1. cubic MnSb2 (manganese diantimonide) (Pa-3), (001)-oriented surface, film 12.9 angstroms in thickness: HSE06 (remark: doubtful: it includes the strain energy of another functional's geometry) γ_surf 0.85 J/m^2
2. tetragonal Ga3Zr5(101) surface (I4/mcm), film 9.5 angstroms in thickness: HSE06 (remark: doubtful: it includes the strain energy of another functional's geometry) γ_surf 1.77 J/m^2
3. monoclinic BaCd2Cs2Se4(010) surface (C2/m), film 8.9 angstroms in thickness: PBEsol γ_surf 0.45 J/m^2
4. monoclinic Mg3SeTe2(010) surface (Cc), film 13.3 angstroms in thickness: PBEsol γ_surf 0.42 J/m^2